First-principles data

We ran r²SCAN on an O atom (bonded to 3 In and 1 Ga; 3.40 Å from the defect) at an O vacancy holding one H (charge +1; as H on metal; the missing O was bonded to 2 In and 2 Zn; nearest metals Zn at 2.0 Å, In at 2.1 Å, In at 2.4 Å, Zn at 2.6 Å and Zn at 3.1 Å) in non-crystalline In–Ga–Zn oxide with [In]:[Ga]:[Zn] = 3:1:1 (remark: such values missed their lab check; a learned potential made the glass) and found that its quadrupole coupling C_Q of ¹⁷O is -1.66 MHz and its field-gradient asymmetry η is 0.08.
When an O atom (bonded to 1 In, 1 Ga and 1 Zn; to 2 In, 1 Ga and 1 Zn without the defect; 3.60 Å from the defect) at interstitial H (charge -1; as a hydroxyl; nearest metals Zn at 2.6 Å, Ga at 2.6 Å, In at 2.8 Å, Ga at 2.9 Å and Zn at 3.3 Å) in non-crystalline In–Ga–Zn oxide with [In]:[Ga]:[Zn] = 3:2:1 is calculated with LAK on r2SCAN geometries (remark: such values missed their lab check; a learned potential made the glass; metals trap two of the electrons, and in HSE06 such forms are almost never as stable as charge +1; includes a lasting rearrangement of the glass), the quadrupole coupling C_Q of ¹⁷O is 4.73 MHz.
We ran r²SCAN on an O atom (bonded to 4 In; to 3 In without the defect; 2.76 Å from the defect) at interstitial H (charge -1; as H on metal; nearest metals In at 1.8 Å, Zn at 2.3 Å, In at 2.8 Å, Zn at 3.0 Å and Zn at 3.1 Å) in non-crystalline In–Ga–Zn oxide with [In]:[Ga]:[Zn] = 4:2:3 (remark: such values missed their lab check; a learned potential made the glass; usually not the lowest form at this charge; the sign means little, as η is near 1) and found that its quadrupole coupling C_Q of ¹⁷O is 1.07 MHz and its field-gradient asymmetry η is 0.99.
We ran r2SCAN with semicore states on an O atom (bonded to 4 Zn at 1.87 to 1.94 Å) in a-InGaZnO₄ (cooling rate 270 K/ps) (defect-free, quenched sample 5) (remark: such values missed their lab check; a learned potential made the glass) and found that its quadrupole coupling C_Q of ¹⁷O is 0.66 MHz.
When an O atom (bonded to 2 Ga and 1 Zn at 1.86 to 2.06 Å) in non-crystalline In–Ga–Zn oxide with [In]:[Ga]:[Zn] = 1:1:4 (defect-free, quenched sample 3) is calculated with LAK on r2SCAN geometries (remark: such values missed their lab check; a learned potential made the glass), the quadrupole coupling C_Q of ¹⁷O is 3.88 MHz.
When an O atom (bonded to 3 In; 3.99 Å from the defect) at an O vacancy holding two H (charge 0; as two H on metals; the missing O was bonded to 3 In; nearest metals In at 2.0 Å, In at 2.1 Å, In at 2.3 Å, In at 2.8 Å and In at 3.3 Å) in amorphous In-Zn-O with In:Zn = 5:1 is calculated with LAK on r2SCAN geometries (remark: such values missed their lab check; a learned potential made the glass), the quadrupole coupling C_Q of ¹⁷O is 4.86 MHz.
We ran r²SCAN on an O atom (bonded to 1 In, 2 Ga and 1 Zn; 2.63 Å from the defect) at an O vacancy holding one H (charge +1; as H on metal; the missing O was bonded to 3 In and 1 Zn; nearest metals Zn at 1.8 Å, In at 2.2 Å, In at 2.3 Å, In at 2.5 Å and In at 3.6 Å) in amorphous In-Ga-Zn oxide (In:Ga:Zn = 5:1:3) (remark: such values missed their lab check; a learned potential made the glass) and found that its quadrupole coupling C_Q of ¹⁷O is 2.75 MHz and its field-gradient asymmetry η is 0.50.
We ran HSE06 on r2SCAN geometries on an O atom (bonded to 1 In and 3 Zn at 1.95 to 2.14 Å) in amorphous In-Zn-O with In:Zn = 1:3 (defect-free, quenched sample 4) (remark: such values missed their lab check; a learned potential made the glass) and found that its quadrupole coupling C_Q of ¹⁷O is 3.28 MHz.
We ran LAK on r2SCAN geometries on an O atom (bonded to 3 In; 3.72 Å from the defect) at interstitial H (charge +1; as a hydroxyl; nearest metals Ga at 2.4 Å, In at 2.7 Å, In at 2.7 Å, Ga at 2.9 Å and Ga at 3.1 Å) in non-crystalline In–Ga–Zn oxide with [In]:[Ga]:[Zn] = 4:1:1 (remark: such values missed their lab check; a learned potential made the glass; the sign means little, as η is near 1) and found that its quadrupole coupling C_Q of ¹⁷O is -4.56 MHz.
When an O atom (bonded to 2 In and 3 Zn at 2.07 to 2.60 Å) in amorphous In-Zn-O with In:Zn = 1:2 (defect-free, quenched sample 1) is calculated with LAK on r2SCAN geometries (remark: such values missed their lab check; a learned potential made the glass), the quadrupole coupling C_Q of ¹⁷O is -2.54 MHz.
When an O atom (bonded to 2 Ga and 1 Zn at 1.87 to 2.01 Å) in amorphous In-Ga-Zn oxide (In:Ga:Zn = 1:3:2) (defect-free, quenched sample 2) is calculated with HSE06 on r2SCAN geometries (remark: such values missed their lab check; a learned potential made the glass), the quadrupole coupling C_Q of ¹⁷O is 5.72 MHz.
We ran LAK on r2SCAN geometries on an O atom (bonded to 3 Ga; 3.75 Å from the defect) at interstitial H (charge -1; as a hydroxyl; nearest metals Ga at 2.5 Å, Ga at 2.5 Å, Ga at 2.6 Å, Ga at 2.7 Å and Ga at 2.7 Å) in a-Ga₂O₃ (remark: such values missed their lab check; a learned potential made the glass; metals trap two of the electrons, and in HSE06 such forms are almost never as stable as charge +1; includes a lasting rearrangement of the glass) and found that its quadrupole coupling C_Q of ¹⁷O is 5.55 MHz.
We ran r²SCAN on an O atom (bonded to 1 In, 1 Ga and 2 Zn at 1.92 to 2.20 Å) in non-crystalline In–Ga–Zn oxide with [In]:[Ga]:[Zn] = 1:1:2 (defect-free, quenched sample 2) (remark: such values missed their lab check; a learned potential made the glass) and found that its quadrupole coupling C_Q of ¹⁷O is 2.15 MHz and its field-gradient asymmetry η is 0.58.
We ran r2SCAN with semicore states on an O atom (bonded to 3 In and 1 Zn at 1.95 to 2.23 Å) (the lower in coupling of 2 such) in non-crystalline In–Ga–Zn oxide with [In]:[Ga]:[Zn] = 10:1:1 (defect-free, quenched sample 2) (remark: such values missed their lab check; a learned potential made the glass) and found that its quadrupole coupling C_Q of ¹⁷O is -2.16 MHz.
When an O atom (bonded to 3 In at 2.07 to 2.18 Å) in amorphous In-Ga-Zn oxide (In:Ga:Zn = 2:1:1) (defect-free, quenched sample 1) is calculated with r²SCAN (remark: such values missed their lab check; a learned potential made the glass), the quadrupole coupling C_Q of ¹⁷O is 4.55 MHz and the field-gradient asymmetry η is 0.28.
We ran r²SCAN on an O atom (bonded to 3 Ga at 1.86 to 1.98 Å) in amorphous In-Ga-Zn oxide (In:Ga:Zn = 2:2:1) (defect-free, quenched sample 8) (remark: such values missed their lab check; a learned potential made the glass) and found that its quadrupole coupling C_Q of ¹⁷O is 4.49 MHz and its field-gradient asymmetry η is 0.39.
When an O atom (bonded to 2 Ga and 2 Zn at 1.85 to 2.08 Å) in amorphous Ga-Zn-O with Ga:Zn = 1:2 (defect-free, quenched sample 1) is calculated with LAK on r2SCAN geometries (remark: such values missed their lab check; a learned potential made the glass), the quadrupole coupling C_Q of ¹⁷O is -3.78 MHz.
When an O atom (bonded to 1 In and 2 Ga; 1.57 Å from the defect) at interstitial H (charge +1; as a hydroxyl; nearest metals Ga at 2.5 Å, Ga at 2.5 Å, In at 2.6 Å, Ga at 2.9 Å and Ga at 3.3 Å) in non-crystalline In–Ga–Zn oxide with [In]:[Ga]:[Zn] = 1:2:1 is calculated with r²SCAN (remark: such values missed their lab check; a learned potential made the glass; the sign means little, as η is near 1), the quadrupole coupling C_Q of ¹⁷O is 2.99 MHz and the field-gradient asymmetry η is 0.93.
We ran HSE06 on r2SCAN geometries on an O atom (bonded to 4 In; 3.94 Å from the defect) at interstitial H (charge +1; as a hydroxyl; nearest metals Zn at 2.2 Å, Zn at 2.3 Å, Zn at 2.4 Å, In at 2.8 Å and In at 2.9 Å) in non-crystalline In–Ga–Zn oxide with [In]:[Ga]:[Zn] = 5:1:6 (remark: such values missed their lab check; a learned potential made the glass) and found that its quadrupole coupling C_Q of ¹⁷O is 3.97 MHz.
When an O atom (bonded to 3 In; 2.60 Å from the defect) at interstitial H (charge -1; as H on metal; nearest metals In at 1.9 Å, In at 2.0 Å, In at 2.9 Å, In at 3.1 Å and In at 3.1 Å) in amorphous In2O3 is calculated with HSE06 on r2SCAN geometries (remark: such values missed their lab check; a learned potential made the glass; usually not the lowest form at this charge), the quadrupole coupling C_Q of ¹⁷O is 6.14 MHz.
When an O atom (bonded to 2 Ga and 2 Zn; 2.98 Å from the defect) at an O vacancy holding one H (charge -1; as H on metal; the missing O was bonded to 3 Ga; nearest metals Ga at 1.8 Å, Ga at 2.4 Å, Ga at 2.5 Å, Ga at 2.6 Å and Zn at 3.0 Å) in amorphous Ga-Zn oxide (Ga:Zn = 2:1) is calculated with HSE06 on r2SCAN geometries (remark: such values missed their lab check; a learned potential made the glass; metals trap two of the electrons, and in HSE06 such forms are almost never as stable as charge +1), the quadrupole coupling C_Q of ¹⁷O is -3.47 MHz.
When an O atom (bonded to 1 In and 2 Ga; to 2 In and 2 Ga without the defect; 2.45 Å from the defect) at an O vacancy holding two H (charge +2; as one H on metal and a hydroxyl; the missing O was bonded to 1 In and 2 Ga; nearest metals In at 2.0 Å, Ga at 2.2 Å, Ga at 2.2 Å, Ga at 3.2 Å and In at 3.3 Å) in amorphous In-Ga-O with In:Ga = 1:1 is calculated with r²SCAN (remark: such values missed their lab check; a learned potential made the glass; the structure isn't a minimum in HSE06), the quadrupole coupling C_Q of ¹⁷O is 3.85 MHz and the field-gradient asymmetry η is 0.74.